{"compound": "ScBiSe2Te", "system": "sheet", "method": "DFT-PBE", "mean distance to the nearest neighbour [Å]": 2.855, "height between the outermost atoms [Å]": 6.847, "lattice constant a [Å]": 4.107, "mean distance from the Bi site to its 6 nearest neighbours [Å]": 2.991}
{"compound": "tantalum disulfide", "system": "two-dimensional structure", "method": "DFT-PBEsol", "mean distance to the nearest neighbour [Å]": 2.460, "height between the outermost atoms [Å]": 3.116, "lattice constant a [Å]": 3.297, "mean distance from the Ta site to its 6 nearest neighbours [Å]": 2.460}